Calculated properties

With r²SCAN+rVV10, we obtain for a film of C2/c PrNbO4 (110) on Fm-3m CdO (100) a work of separation of 0.97 J/m², a shortest distance across of 2.27 Å and an interface dipole of -0.41 eV.